The reaction Mn* + 2 Cl* + 2 CH3OH(g) → Mn vacancy + Mn(OCH3)2(g) + 2 HCl(g) at a top Mn atom (originally bonded to 5 Cl) on (10-14) MnCl2 (1.58 nm² cell) was studied in ωB97M-V//r²SCAN+rVV10 (remark: r2SCAN+rVV10 missed its lab check on which materials etch), where its ΔE_overall per atom removed equals 5.01 eV.
The etch reaction ScF3(s) + 2 Hdmae(g) → ScF(dmae)2(g) + 2 HF(g) (dmae = 2-dimethylaminoethoxide) of ScF3 in its bulk form (space group Pm-3m) was studied in HSE06-D3(BJ)//r²SCAN+rVV10 (remark: only r2SCAN+rVV10 has a lab check's verdict), where its ΔE_overall per atom removed equals 3.11 eV.
The reaction Hf* + 4 F* + 2 Hdmae(g) → Hf vacancy + HfF2(dmae)2(g) + 2 HF(g) (dmae = 2-dimethylaminoethoxide) at a top Hf atom (originally bonded to 6 F) on (100) HfF4 (1.52 nm² cell) was studied in ωB97M-V//r²SCAN+rVV10 (remark: r2SCAN+rVV10 missed its lab check on which materials etch), where its ΔE_overall per atom removed equals 3.21 eV.
Within rev-vdW-DF2//r²SCAN+rVV10, the reaction Ga* + 3 F* + 2 Hacnac(g) → Ga vacancy + GaF(acnac)2(g) + 2 HF(g) (acnac = 4-iminopent-2-en-2-olate) at a top Ga atom (originally bonded to 5 F) on (01-12) GaF3 at the fivefold site (2.01 nm² cell) (remark: r2SCAN+rVV10 missed its lab check on which materials etch) is found to have a ΔE_overall per atom removed of 2.77 eV.
The reaction Co* + 2 Cl* + H2(g) → CoHCl(g) + HCl(g) at the added Co atom (originally bonded to 4 Cl) on CoCl2(10-14) with a single CoCl2 unit added (1.49 nm² cell) was studied in RPBE//r²SCAN+rVV10 (remark: r2SCAN+rVV10 missed its lab check on which materials etch; a structure isn't fully relaxed; its electronic state is in doubt), where its ΔE_overall per atom removed equals 1.93 eV.
The reaction Hf* + 4 F* + Hacnac(g) → Hf vacancy + HfF3(acnac)(g) + HF(g) (acnac = 4-iminopent-2-en-2-olate) at a top Hf atom (originally bonded to 6 F; already out on the surface, 6.3 Å from its lattice site) on m-HfO2(-111) fluorinated to 18.3 F per nm² (in a rebuilt form of the surface, 1.31 nm² cell) was studied in r²SCAN+rVV10 (remark: this method missed its lab check on which materials etch; the surface has many rebuilt forms, and lower ones may exist; the surface is metastable, as it has a lower form), where its ΔE_overall per atom removed equals 2.34 eV.
Within r²SCAN+rVV10, the etch reaction LaF3(s) + 3 Hacnac(g) → La(acnac)3(g) + 3 HF(g) (acnac = 4-iminopent-2-en-2-olate) of LaF3 in its bulk form (space group P-3c1) is found to have a ΔE_overall per atom removed of 5.08 eV.
The reaction Zn* + 2 F* + 2 Si(CH3)3(OCH3)(g) → Zn(OCH3)2(g) + 2 SiF(CH3)3(g) at the added Zn atom (originally bonded to 5 F) on ZnF2(110) with a single ZnF2 unit added (1.65 nm² cell) was studied in ωB97M-V//r²SCAN+rVV10 (remark: r2SCAN+rVV10 missed its lab check on which materials etch), where its ΔE_overall per atom removed equals 2.19 eV.
The reaction La* + 3 Cl* + 2 CF3COOH(g) → La vacancy + LaCl(CF3COO)2(g) + 2 HCl(g) at a top La atom (originally bonded to 8 Cl) on (10-10) LaCl3 (1.96 nm² cell) was studied in RPBE//r²SCAN+rVV10 (remark: r2SCAN+rVV10 missed its lab check on which materials etch), where its ΔE_overall per atom removed equals 1.99 eV.
The reaction Pd* + 2 Cl* + 2 HI(g) → Pd vacancy + PdI2(g) + 2 HCl(g) at a top Pd atom (originally bonded to 4 Cl) on α-PdCl2 (110) (1.55 nm² cell) was studied in r²SCAN+rVV10 (remark: this method missed its lab check on which materials etch; another spin state is close in energy), where its ΔE_overall per atom removed equals 4.00 eV.
The reaction Al* + 3 F* + 2 CH3COOH(g) → AlF(CH3COO)2(g) + 2 HF(g) at the added Al atom (originally bonded to 5 F) on α-AlF3(01-12) decorated with a single added AlF3 unit (1.92 nm² cell) was studied in HSE06-D3(BJ)//r²SCAN+rVV10 (remark: r2SCAN+rVV10 missed its lab check on which materials etch), where its ΔE_overall per atom removed equals 2.75 eV.
Within HSE06-D3(BJ)//r²SCAN+rVV10, the etch reaction CuCl(s) + H(Me2amd)(g) → Cu(Me2amd)(g) + HCl(g) (Me2amd = N,N'-dimethylacetamidinate) of CuCl in its bulk form (space group F-43m) (remark: only r2SCAN+rVV10 has a lab check's verdict) is found to have a ΔE_overall per atom removed of 3.58 eV.
The reaction Sn* + 4 F* + 4 C2H6(g) → Sn vacancy + Sn(C2H5)4(g) + 4 HF(g) at a top Sn atom (originally bonded to 6 F) on (001) SnF4 (1.65 nm² cell) was studied in RPBE//r²SCAN+rVV10 (remark: r2SCAN+rVV10 missed its lab check on which materials etch), where its ΔE_overall per atom removed equals 5.03 eV.
Within RPBE//r²SCAN+rVV10, the reaction Sn* + 4 F* + PMe3(g) → Sn vacancy + SnF4(PMe3)(g) at a top Sn atom (originally bonded to 5 O and 1 F) on fluorinated rutile SnO2(110) (9.3 F/nm²) (1.29 nm² cell) (remark: not checked against measurements; sensitive to the slab's thickness) is found to have a ΔE_overall per atom removed of 1.59 eV.
Within RPBE//r²SCAN+rVV10, the etch reaction Ni(s) + 2 HCl(g) + 2 N2H4(g) → NiCl2(N2H4)2(g) + H2(g) of Ni (bulk) (space group Fm-3m) (remark: only r2SCAN+rVV10 has a lab check's verdict; another spin state is close in energy) is found to have a ΔE_overall per atom removed of -1.14 eV.
Within ωB97M-V//r²SCAN+rVV10, the reaction Zn* + 2 Cl* + 2 HI(g) → Zn vacancy + ZnI2(g) + 2 HCl(g) at a top Zn atom (originally bonded to 4 Cl) on (100) surface of δ-ZnCl2 (1.82 nm² cell) (remark: r2SCAN+rVV10 missed its lab check on which materials etch) is found to have a ΔE_overall per atom removed of 2.00 eV.
Within rev-vdW-DF2//r²SCAN+rVV10, the etch reaction CoO(s) + 2 HCl(g) + pyridine(g) → CoCl2(py)(g) + H2O(g) (py = pyridine) of CoO in its bulk form (space group Fm-3m) (remark: only r2SCAN+rVV10 has a lab check's verdict) is found to have a ΔE_overall per atom removed of -0.87 eV.
Within ωB97M-V//r²SCAN+rVV10, the reaction Al* + 3 HCl(g) + DME(g) → Al vacancy holding 3 H + AlCl3(DME)(g) (DME = 1,2-dimethoxyethane) at a top Al atom (originally bonded to 3 O) on clean α-Al2O3(0001) surface (1.37 nm² cell) (remark: not checked against measurements) is found to have a ΔE_overall per atom removed of -2.73 eV.
Within r²SCAN+rVV10, the reaction Sr* + 2 F* + 2 Hdmae(g) → Sr vacancy + Sr(dmae)2(g) + 2 HF(g) (dmae = 2-dimethylaminoethoxide) at a top Sr atom (originally bonded to 7 F) on (111) SrF2 (1.29 nm² cell) (remark: this method missed its lab check on which materials etch) is found to have a ΔE_overall per atom removed of 7.39 eV.
The reaction Fe* + 3 F* + 3 Sn(acac)2(g) → Fe vacancy + Fe(acac)3(g) + 3 SnF(acac)(g) at a top Fe atom (originally bonded to 5 F) on (01-12) FeF3 at the fivefold site (1.33 nm² cell) was studied in ωB97M-V//r²SCAN+rVV10 (remark: r2SCAN+rVV10 missed its lab check on which materials etch; another spin state is close in energy), where its ΔE_overall per atom removed equals 3.04 eV.
The etch reaction 1/2 La2O3(s) + 3 HCl(g) + CO(g) → LaCl3(CO)(g) + 1.5 H2O(g) of bulk La2O3 (space group P-3m1) was studied in HSE06-D3(BJ)//r²SCAN+rVV10 (remark: only r2SCAN+rVV10 has a lab check's verdict), where its ΔE_overall per atom removed equals 0.11 eV.
Within rev-vdW-DF2//r²SCAN+rVV10, the reaction Y* + 3 F* + 2 Si(CH3)3(OCH3)(g) → Y vacancy + YF(OCH3)2(g) + 2 SiF(CH3)3(g) at a top Y atom (originally bonded to 8 F) on (010) YF3 (1.66 nm² cell) (remark: r2SCAN+rVV10 missed its lab check on which materials etch) is found to have a ΔE_overall per atom removed of 5.70 eV.
The reaction Zr* + 4 F* + 2 SiBr4(g) → Zr vacancy + ZrF2Br2(g) + 2 SiFBr3(g) at a top Zr atom (originally bonded to 6 F) on amorphous ZrF4 (1.39 nm² cell) was studied in RPBE//r²SCAN+rVV10 (remark: r2SCAN+rVV10 missed its lab check on which materials etch; one site of one small amorphous model), where its ΔE_overall per atom removed equals 0.89 eV.
Within ωB97M-V//r²SCAN+rVV10, the reaction Hf* + 4 F* + 3 HNMe2(g) → Hf vacancy + HfF(NMe2)3(g) + 3 HF(g) at a top Hf atom (originally bonded to 6 F) on amorphous HfF4 (1.39 nm² cell) (remark: r2SCAN+rVV10 missed its lab check on which materials etch; one site of one small amorphous model) is found to have a ΔE_overall per atom removed of 6.48 eV.
The reaction Ni* + 2 Cl* + HI(g) → NiClI(g) + HCl(g) at the added Ni atom (originally bonded to 4 Cl) on NiCl2(10-14) with a single NiCl2 unit added (1.44 nm² cell) was studied in ωB97M-V//r²SCAN+rVV10 (remark: r2SCAN+rVV10 missed its lab check on which materials etch), where its ΔE_overall per atom removed equals 1.30 eV.
The reaction Cd* + 2 F* + 2 CH3OH(g) → Cd vacancy + Cd(OCH3)2(g) + 2 HF(g) at a top Cd atom (originally bonded to 7 F) on (111) CdF2 (1.50 nm² cell) was studied in RPBE//r²SCAN+rVV10 (remark: r2SCAN+rVV10 missed its lab check on which materials etch), where its ΔE_overall per atom removed equals 3.30 eV.
The etch reaction CaO(s) + 2 Hhfac(g) → Ca(hfac)2(g) + H2O(g) of bulk CaO (space group Fm-3m) was studied in ωB97M-V//r²SCAN+rVV10 (remark: only r2SCAN+rVV10 has a lab check's verdict), where its ΔE_overall per atom removed equals -0.31 eV.
Within RPBE//r²SCAN+rVV10, the reaction In* + 3 F* + N2H4(g) → In vacancy + InF3(N2H4)(g) at a top In atom (originally bonded to 3 O and 3 F) on fluorinated bixbyite In2O3(111), with 3.4 F per nm² (1.78 nm² cell) (remark: not checked against measurements) is found to have a ΔE_overall per atom removed of 2.72 eV.